DFT results

## Ir(C2H4)Cp adsorbed on Ir(100)
optB88-vdW//rev-vdW-DF2 results
remark: the same calculation in rev-vdW-DF2 missed its lab check; an adsorbate's ring lies on the surface, and has nearly left its metal
reaction energy of formation from solid iridium, gaseous CH4 and gaseous H2: 4.92 eV

## interstitial C near the interface of SiO2 on the polar faces of 4H-SiC (model 3), 1.5 Å into the 4H-SiC from interface 1, the Si face, (0001), of 4H-SiC against SiO2, bonded to 2 C + 1 Si at charge +2, bonded to 1 C + 3 Si at charge -2, Fermi level at the VBM of 4H-SiC, against graphite
HSE06 results
remark: one site in one model; its depth differs with its charge; not checked against measurements
E^f (q = -1): 7.04 eV
E^f (q = -2): 10.10 eV